Calculated properties

1. cubic HfMnIr2 (space group Fm-3m): PBEsol+SOC mean density of states in a window of roughly ±0.2 eV centred on E_F 0.263 states/eV per atom, highest spin magnetic moment among all atomic sites 3.807 μ_B, max. abs. orbital moment on a single atom 0.055 μ_B
2. hexagonal WCo5 (space group P-62m): PBEsol mean density of states in a window of roughly ±0.2 eV centred on E_F 1.026 states/eV per atom, spin polarisation near the Fermi level -21.45 %, highest spin magnetic moment among all atomic sites 0.841 μ_B
3. InSc3N3Sb (space group P3m1): LDA mean density of states in a window of roughly ±0.2 eV centred on E_F 0.280 states/eV per atom
4. tetragonal Rh8Cu (space group I4/mmm): PBEsol mean density of states in a window of roughly ±0.2 eV centred on E_F 1.639 states/eV per atom, G_VRH 136.3 GPa, aggregate Young's modulus Y (VRH) 351.1 GPa, single-crystal elastic constant C11 475.9 GPa, single-crystal elastic constant C12 145.2 GPa, single-crystal elastic constant C13 205.6 GPa
5. monoclinic BaIn4Bi2 (space group C2/m): HSE06 mean density of states in a window of roughly ±0.2 eV centred on E_F 0.434 states/eV per atom
6. tetragonal ZnCu2Ag (space group P4/mmm): HSE12s mean density of states in a window of roughly ±0.2 eV centred on E_F 0.224 states/eV per atom, average v_F 13.58 10⁵ m/s, G_VRH 36.85 GPa, aggregate Young's modulus Y (VRH) 98.41 GPa, single-crystal elastic constant C11 124.4 GPa, single-crystal elastic constant C12 86.66 GPa
7. tetragonal FeCo8 (space group I4/mmm): rMS-RPBEl mean density of states in a window of roughly ±0.2 eV centred on E_F 0.685 states/eV per atom, spin polarisation near the Fermi level -60.64 %, highest spin magnetic moment among all atomic sites 2.682 μ_B
8. AlB2-type U2Ti: OFR2 mean density of states in a window of roughly ±0.2 eV centred on E_F 1.410 states/eV per atom, average v_F 2.262 10⁵ m/s
9. tetragonal CaCoSb2 (space group P4/nmm): HSE06 mean density of states in a window of roughly ±0.2 eV centred on E_F 0.246 states/eV per atom, spin polarisation near the Fermi level 31.96 %, highest spin magnetic moment among all atomic sites 1.796 μ_B
10. tetragonal Ru2RhAl3 (space group P4/mmm): LDA mean density of states in a window of roughly ±0.2 eV centred on E_F 0.611 states/eV per atom
11. orthorhombic MnRu (space group Imma), on the lattice of VRu: r²SCAN mean density of states in a window of roughly ±0.2 eV centred on E_F 0.716 states/eV per atom, average v_F 3.643 10⁵ m/s, spin polarisation near the Fermi level 15.70 %, highest spin magnetic moment among all atomic sites 3.553 μ_B
12. tetragonal Ca2Ir3As4 (space group P4mm), +1.5% uniaxial strain along [001]: LDA (remark: doubtful) mean density of states in a window of roughly ±0.2 eV centred on E_F 0.405 states/eV per atom